Mg5TeSe4 [I4/mmm] / r²SCAN / ΔE_f: -1.3 eV/atom